Calculated properties

We ran r2SCAN+rVV10 on GaRhO3 (Cmc21) and found that its formation energy from the elements is -1.46 eV/atom.